Within HSE06 + SOC, the In$_{0.6875}$Al$_{0.125}$Ga$_{0.1875}$P/GaAs$_{1-x}$P$_x$ (x = 0.125) heterojunction grown on AlAs(001) is found to have an electron barrier from the first layer into the second of -0.052 eV, a hole barrier from the first layer into the second of -0.443 eV, a theoretical first layer's gap of 1.860 eV and a theoretical second layer's gap of 1.365 eV.

a trigonal Ti$_6$O(10$\bar{1}$1)/tetragonal zinc thiogallate (100) stack was studied in r2SCAN+rVV10 (remark: this method failed a lab check: work of separation), where its work of separation equals 3.25 J/m².

Within dielectric-dependent PBE0, InAlAs$_2$ covered by a-Hf$_{0.9}$Al$_{0.1}$O$_{1.95}$ (remark: a learned potential made the glass; this method failed its lab check) is found to have a theoretical insulator gap of 6.067 eV.

Within r2SCAN+rVV10 with HSE06 band edges, Pb(111) on BN(0001) (layered boron nitride structure) is found to have an electron barrier of 2.51 eV.

Within r2SCAN+rVV10 with HSE06 band edges, the β-Mo$_2$N(101)/trigonal magnesium bromide (0001) interface (remark: this method failed a lab check: a barrier's change between two metals on one substrate) is found to have an electron barrier of 1.03 eV and a hole barrier of 4.43 eV.

a zirconium diboride/AlGaSb$_2$(001) Schottky junction was studied in DFT (r2SCAN), where its interface energy equals 1.91 J/m².

gallium nitride covered by a-Si$_{0.9}$Nb$_{0.1}$O$_{2.05}$ was studied in DFT (r2SCAN) (remark: a learned potential made the glass), where its insulator density equals 2.377 g/cm³ and its insulator's optical permittivity equals 2.250.

Within r2SCAN+rVV10 with HSE06 band edges, orthorhombic Si$_2$CN$_4$(100) grown on trigonal CaMg$_2$Bi$_2$(0001) is found to have a valence offset (film less substrate) of -3.06 eV and a conduction offset (film less substrate) of 2.14 eV.

the cubic AuZn(100)/monoclinic HZO(001) [ferroelectric hafnia (100)] interface was studied in r2SCAN+rVV10 with HSE06 band edges (remark: this method failed a lab check: a barrier's change between two metals on one substrate), where its electron barrier equals 0.99 eV and its hole barrier equals 4.73 eV.

Within r2SCAN+rVV10, Pt(111) on ZrSi(210) (FeB structure) is found to have a spacing of 1.58 Å.

Within r2SCAN+rVV10, a cubic scandium arsenide (100)/tetragonal InGaSb$_2$(001) [zincblende (100)] stack (remark: this method failed a lab check: work of separation) is found to have a work of separation of 0.66 J/m².

Within r2SCAN+rVV10, the interface between titanium nitride (001) and titanium monosilicide (110) (FeB structure) is found to have a work of separation of 1.84 J/m², a work of adhesion (at most twice the metal's surface energy) of 1.84 J/m², a contact angle of 88 degrees and a spacing of 1.95 Å.

Within r2SCAN+rVV10, I4/mmm TiAl3(112) on F-43m BN(110) is found to have a shortest distance across of 1.95 Å and an interface dipole of -0.77 eV.

Within r2SCAN+rVV10, a tetragonal Pt$_3$Ge(101)/rhombohedral aluminum fluoride (0001) stack is found to have a shortest distance across of 1.97 Å and an interface dipole of -2.51 eV.

Within DFT (r2SCAN), a crystalline HfMoN$_2$/a-Al$_2$O$_3$ gate stack, with 2 interfacial O atoms per nm² (remark: a learned potential made the glass) is found to have a work function of the parted electrode of 4.838 eV and a unrelaxed work of separation of 3.385 J/m².

Within r2SCAN with HSE06 band edges, a tantalum disilicide/silicon(110) Schottky junction, with segregated As (remark: this method failed its lab check) is found to have an electron barrier of 0.35 eV and a hole barrier of 0.77 eV.